Task: estimate the r2SCAN+rVV10 result for a C atom (in C4MoO4; bonded to O and Mo; one of 3 alike) of reacted Mo(CO)6 (split into C4MoO4 (on Ir) and 2 × CO (on Ir)) on bare Ir(111) slab (adsorbate coverage of 0.98 per nm²) (remark: other products may be lower).
Answer: r(C-O) 1.14 Å, r(C-Mo) 2.04 Å and vertical distance above the highest heavy atom of the adsorbate-free surface 3.0 Å

Q: What does rev-vdW-DF2 give for layer of H adatoms on the Si-terminated (110) surface of Mo<sub>5</sub>Si<sub>3</sub> (in-plane cell area 1.01 nm²)?
A: The work function at a coverage of 1.0 per nm² is 4.91 eV, the average QTAIM (Bader) charge per adsorbate at 1.0 nm⁻² is -0.38 e, the work function at a coverage of 4.0 per nm² is 4.83 eV, the average QTAIM (Bader) charge per adsorbate at 4.0 nm⁻² is -0.43 e, the work function at a coverage of 6.0 per nm² is 4.82 eV and the average QTAIM (Bader) charge per adsorbate at 6.0 nm⁻² is -0.49 e.

Q: What does rev-vdW-DF2 give for CF<sub>2</sub>/NiAl(110), clean surface (molecular adsorbate, areal density 1.08 nm⁻²) (remark: the same calculation in r2SCAN+rVV10 missed its lab check; at best metastable, as a reacted form is lower in r2SCAN+rVV10)?
A: The ΔE<sub>ads</sub> (negative means binding) is -1.68 eV.

Task: estimate the r2SCAN meta-GGA result for an O atom (bonded to 2 In, 1 Ga and 1 Zn; 3.35 Å from the defect) at interstitial H (charge -1; as a hydroxyl; nearest metals Zn at 2.6 Å, Ga at 2.6 Å, Ga at 2.7 Å, In at 3.3 Å and In at 3.3 Å) in amorphous In-Ga-Zn oxide (In:Ga:Zn = 1:3:2) (remark: such values missed their lab check; a learned potential made the glass; metals trap two of the electrons, and in HSE06 such forms are almost never as stable as charge +1).
Answer: oxygen-17 quadrupolar coupling C_Q 4.08 MHz and η<sub>Q</sub> 0.05

Task: estimate the DD-PBE0 result for V_O defect in amorphous In-Ga oxide, In/Ga = 3/1 (sample-averaged) (remark: a learned potential made the glass; not checked against measurements).
Answer: macroscopic migration barrier, highest saddle on the easiest long-range path minus deepest-site energy, q = +2 1.45 eV

Q: What does r2SCAN ΔSCF on r2SCAN+rVV10 geometries give for a C atom (in C6H6N; bonded to H and 2 C; one of 4 alike) of the adsorbed product of the step aniline → NHPh* + H* (aniline dissociates at a bond to H) on bare Cu(111) slab (adsorbate coverage of 1.14 per nm²) (remark: its lab check passed, but had no case like this; the product may have lower forms)?
A: The C 1s XPS peak position on a Fermi-referenced binding-energy scale calibrated with one measured line is 284.18 eV.

Q: What does HSE06 hybrid DFT give for a Fe interstitial defect in β-silicon nitride (#176) (charge 0, spin 1, about S6 symmetry, nucleus: Si with 4 N at 1.73 to 1.74 Å, 4.53 Å from the atom with the most spin, mean of 6 alike) (remark: the isotropic part lacks core polarization)?
A: The Fermi-contact hyperfine coupling a for silicon-29 is 0.78 MHz and the b(²⁹Si) (A∥ = a + 2b) is -0.24 MHz.

Q: What does GGA-PBEsol give for anatase TiO2 with 4 Ga for Ti and 4 Sb for Ti in 8 formula units (lowest arrangement found, stress-free, space group P2/c, the ideal anatase cell's axes a ≤ b) (remark: the same calculation in r2SCAN+rVV10 missed its lab check)?
A: The soft-mode frequency along the a axis is 224 cm⁻¹, the soft-mode frequency (E ∥ b) is 224 cm⁻¹, the soft phonon frequency for polarization along c is 441 cm⁻¹, the a-axis soft-mode contribution normalized to the a-axis ionic dielectric constant is 0.25, the soft-mode fraction of the ionic dielectric constant along b is 0.25 and the soft-mode dielectric strength normalised to the sum over all polar phonons (E ∥ c) is 0.72.

Q: What does scalar-relativistic MP2 give for the B–B pair (neutral atoms, isolated) (lowest-energy state found, zero impact parameter, as a function of c.m. collision energy) (remark: not checked against measurements)?
A: The distance of closest approach r<sub>0</sub> at E = 1000 eV is 0.1623 Å and the distance of closest approach r<sub>0</sub> at E = 3000 eV is 0.0777 Å.

Q: What does RPBE on rescaled rev-vdW-DF2 geometries give for one carbon atom incorporated in gamma-phase TiAl at the aluminum lattice site 5.5 Å below the (110) surface terminated by aluminum (Miller indices refer to the four-atom cell, C relaxes away from the lattice site) (remark: the same calculation in rev-vdW-DF2 missed its lab check on pure metals)?
A: The formation energy of substitutional C at the Al site with respect to CH<sub>4</sub>(g) − 2 H<sub>2</sub>(g) and Al(s) is 3.38 eV.

Q: What does HSE06-D3(BJ)//r2SCAN+rVV10 give for the reaction Hf* + DME(g) → Hf(DME)* (DME = 1,2-dimethoxyethane) at a top Hf atom (originally bonded to 4 O and 3 Cl) on chlorinated monoclinic HfO2(-111), with 9.2 Cl per nm² (1.31 nm² cell) (remark: not checked against measurements; includes the strain of a crowded layer; may include a rearrangement of the surface)?
A: The reaction energy for uptake of the ligand is -1.13 eV.

Task: estimate the HSE06+rVV10 on r2SCAN+rVV10 geometries result for one tungsten adatom on unsupported graphene with a 555–777 reconstructed divacancy (remark: not checked against measurements; assumes that the spin changes freely).
Answer: energy barrier for passing through the monolayer from the landing site 2.67 eV

Q: What does harmonic transition-state theory on rev-vdW-DF2 give for *CF<sub>2</sub>O → *CF<sub>2</sub> + *O over Co(0001) (remark: this method missed its lab check on barriers)?
A: The base-10 logarithm of the forward reaction rate constant in s⁻¹ at 200 °C is 6.4, the base-10 logarithm of the forward reaction rate constant in s⁻¹ at 300 °C is 7.5, the base-10 logarithm of the forward reaction rate constant in s⁻¹ at 400 °C is 8.4, the log10 k<sub>b</sub> (s⁻¹ per site, unit coverages) at 300 °C is 4.4 and the log10 of the probability of reaction per surface impingement from the gas at 300 °C is -5.1.

Q: What does ωB97M-V//ωB97X-D3(BJ) give for the gas-phase dissociation SnEtCl2⁻ → SnCl2⁻ + C2H5 (remark: not checked against measurements)?
A: The fragmentation energy at 0 K is 2.34 eV.

Q: What does HSE06-D3(BJ)//r2SCAN+rVV10 give for the reaction CH3* + H* → CH4(g) (recombinative desorption) at two neighbouring top atoms (Ge-CH3 and Ge-H) on otherwise H-covered Ge(111) (1.25 nm² cell) (remark: r2SCAN+rVV10 missed its lab check on barriers)?
A: The activation energy E<sub>a</sub> is 2.72 eV and the reverse barrier height with respect to the products in their adsorbed state is 1.59 eV.

Task: estimate the DLPNO-CCSD(T)/CBS//B3LYP-D4 plus ωB97M-V/SMD solvation with no outer waters result for the aqueous equilibrium [Sc(HO2)2(H2O)4]⁺ + HO2⁻ ⇌ [Sc(HO2)3(H2O)3] + H2O (ligand, in any protonation state: peroxide) (remark: the same calculation in ωB97M-V/SMD missed its lab check; the method's mean absolute error on like measurements is 9.5 log units).
Answer: log₁₀ K<sub>bind</sub> (25 °C) 11.1

Task: estimate the DFT-LDA result for polar Pca2₁ ZrO<sub>2</sub> with cation-site fractions of 6.25% Y and 6.25% Ta ((001) film with ε<sub>xx</sub> = ε<sub>yy</sub> = -2% in the film plane, one quasirandom Zr<sub>28</sub>Y<sub>2</sub>Ta<sub>2</sub>O<sub>64</sub> supercell, monodomain, index 1 for the long axis, index 3 for the polarization direction relative to fluorite) (remark: not checked against measurements).
Answer: stiffness matrix element C11 452 GPa, stiffness matrix element C22 397 GPa, stiffness matrix element C33 403 GPa, stiffness matrix element C23 153 GPa, stiffness matrix element C13 154 GPa and stiffness matrix element C12 210 GPa

Task: estimate the r2SCAN meta-GGA result for hcp Ru (10-12)[1-210] symmetric tilt grain boundary containing B (one impurity atom per 0.69 nm²) (remark: not checked against measurements).
Answer: free-surface segregation energy, ΔE<sub>seg</sub>^FS, relative to interstitial solute in bulk Ru, for the lowest-energy site on either fracture surface (negative = segregation favored) -2.05 eV

Q: What does r2SCAN meta-GGA give for zirconium segregated at the Cu(111)∥Ru(0001) coincidence interface (replacing one Cu atom 3.2 Å from the interface, one solute per 0.72 nm², 13:12 commensurate surface cells, twist angle 16.1°, in-plane strains of -2.7% and -2.7% in Ru) (remark: not checked against measurements; an idealized interface, with no sites tried inside the Ru)?
A: The segregation energy relative to a substitutional site in bulk Cu (negative = favorable segregation) is -0.24 eV.

Q: What does RPBE//r2SCAN+rVV10 give for the reaction Hf(OCH3)* + F* + CH3OH(g) → Hf(OCH3)2* + HF(g) at a top Hf atom (originally bonded to 6 F) on amorphous HfF<sub>4</sub> model (surface area of 1.39 nm² per cell) (remark: not checked against measurements; one site of one small amorphous model)?
A: The reaction energy for uptake of the ligand is 0.41 eV.

Task: estimate the harmonic transition-state theory on optB88-vdW//rev-vdW-DF2 result for the formation of Hhfac* and NH<sub>2</sub>NH* from hfac* and N<sub>2</sub>H<sub>4</sub>* on Rh(211) (Hhfac: hexafluoroacetylacetone (enol), hfac: hexafluoroacetylacetonate) (remark: the same calculation in rev-vdW-DF2 missed its lab check on barriers; a lower minimum lies just before the saddle).
Answer: log10 of the forward rate coefficient in s⁻¹ per surface site at 200 °C, for unit coverages of the reactants 9.8, log10 of the forward rate coefficient in s⁻¹ per surface site at 300 °C, for unit coverages of the reactants 10.2 and log10 of the forward rate coefficient in s⁻¹ per surface site at 400 °C, for unit coverages of the reactants 10.6

Q: What does GGA-PBEsol give for the {100}-microfaceted close-packed step (A step) on the (111) surface of NiSi<sub>2</sub> (nickel disilicide) (fluorite structure, unreconstructed, terrace ending in a whole Si-Ni-Si layer, one layer high, from the vicinal (112) surface with terraces 8.8 Å wide, third lowest-energy edge termination in PBEsol at midway chemical potentials, whose least coordinated atom is Ni with 4 neighbours, with 1 fewer Si atom per period than the crystal and its terraces would have, mean over the Ni atoms with 7 neighbours within 2.80 Å)?
A: The z − z<sub>bulk</sub> (z along the outward normal of the vicinal surface) is -0.04 Å, the average bond length change relative to bulk is -1.1 % and the occupied d-band center relative to the Fermi level is -3.27 eV.

Task: estimate the HSE06 hybrid DFT result for a substitutional Cl impurity at the O site adjacent to a vacant O site in monoclinic zirconium dioxide (charge -2, spin 1/2, on the O site with 4 Zr at a mean 2.21 Å and the O site with 3 Zr at a mean 2.09 Å, about C1 symmetry, nucleus: Zr with 5 O at 2.13 to 2.45 Å and 1 Cl at 2.41 Å, 3.19 Å from the atom with the most spin) (remark: hardly checked against measurements for such a metal; much of the isotropic part may be the PAW potential's error; the isotropic part is numerically unsure by about 3 MHz; the orbital term is left out, and may be large; the isotropic part lacks core polarization).
Answer: isotropic ⁹¹Zr HFCC -4.78 MHz

Q: What does r2SCAN+rVV10 give for a single Co adatom on bare CoSi2(111), ending in a Si-Co-Si trilayer (remark: this method missed its lab check on metal adatoms)?
A: The adatom adsorption energy E<sub>ads</sub> (gas-phase atom as zero, negative if bound) is -5.519 eV.

Q: What does r2SCAN+rVV10 give for the reaction WF5* → WF4* + F* (further dissociation; following WF6 → WF5* + F*; the grafted W is bonded to four Mo of the surface) on clean (110) surface of Mo (A = 1.12 nm² per surface cell) (remark: not checked against measurements)?
A: The activation energy E<sub>a</sub> is 0.15 eV and the reverse reaction barrier is 0.78 eV.

Task: estimate the transition-state theory on optB88-vdW//r2SCAN+rVV10 result for the reaction WCl5 → WCl4* + Cl* at a full inhibitor layer of bis(dimethylamino)dimethylsilane (bound by SiMe2(NMe2)2 → SiC4H12N* + C2H6N*; 1.3 per nm²), less one molecule per cell, on W(110) (clean surface) (lateral cell area 1.48 nm², under 10 Pa of gas) (remark: not checked against measurements; from a constrained structure, not a true saddle; other bonds change too; with estimated vibrations).
Answer: log10 of the site-normalized net reaction rate in s⁻¹ at 250 °C, with competing channels neglected 4.1, log10 of the site-normalized net reaction rate in s⁻¹ at 400 °C, with competing channels neglected 4.0 and log10 of the site-normalized net reaction rate in s⁻¹ at 550 °C, with competing channels neglected 4.0

Q: What does ωB97X-D3(BJ) give for the transition state of the gas-phase reaction Al(CH3CH(CH3)O)(CH3)2 + Si(NH2)4 → Al(NHSi(NH2)3)(CH3)2 + CH3CH(CH3)OH (singlet path; second reactant: a molecular model of an amino group; surface modeled: silicon nitride)?
A: The incipient H–O bond distance is 1.18 Å and the MBO of the forming H–O bond is 0.51.

Q: What does CCSD(T)//ωB97X-D3(BJ) give for the AlCl + I channel of gas-phase AlClI dissociation (remark: not checked against measurements)?
A: The dissociation energy at 0 K is 1.48 eV.

Q: What does HSE06 on r2SCAN geometries give for a Zn atom (bonded to 4 O at 1.92 to 2.13 Å) in amorphous phase of InGaZnO<sub>4</sub> (270 K/ps quench) (defect-free, melt-quenched sample 3) (remark: such values missed their lab check; a learned potential made the glass)?
A: The ⁶⁷Zn NMR quadrupolar coupling parameter C_Q is 28.3 MHz.

Task: estimate the r2SCAN meta-GGA result for a substitutional Ni impurity at the Si site in 4H-silicon carbide (at the h site of Si, total magnetic moment 2 μ_B for q = 0 and 3 μ_B for q = -1) (remark: this method missed its lab check).
Answer: E(0/-) - E<sub>VBM</sub> 0.76 eV and E<sub>CBM</sub> - E(0/-) 1.85 eV

Task: estimate the a collision-limit estimate on PBE0-D3(BJ) result for the gas-phase reaction BCl2(OSiMe3) → BCl2 + OSiMe3 (remark: not checked against measurements).
Answer: log10 of an upper bound on the high-pressure rate constant in s⁻¹ at 200 °C -47.6, log10 of an upper bound on the high-pressure rate constant in s⁻¹ at 300 °C -35.8 and log10 of an upper bound on the high-pressure rate constant in s⁻¹ at 400 °C -27.5

Q: What does CCSD(T)//ωB97X-D3(BJ) give for the gas-phase dissociative ionization e⁻ + Cu(NMe2) → Cu + NMe2⁺ + 2 e⁻ (remark: not checked against measurements; a ground state's spin is unsure; the ion is taken intact, though it has a lower isomer)?
A: The thermochemical threshold E<sub>th</sub>(0 K) is 11.04 eV.